First-principles data

r²SCAN+rVV10 predicts that a surface O atom (bonded to H and Hf, and to Si of the adsorbate; donating an H bond to F; 0.2 Å above the adsorbate-free surface's top heavy atom) beside reacted SiMe3F (split into C3H9Si (on O) and F (on Hf)) on surface-hydroxylated m-HfO₂(-111) (2.3 OH_t and 2.3 OH_br per nm²) (coverage 0.76 per nm²) (remark: other products may be lower) has a bond length d(O-H) of 1.01 Å, a bond length d(O-Hf) of 2.25 Å, a surface–adsorbate O–Si bond length of 1.69 Å and a d(H···F) of the donated H-bond of 1.53 Å.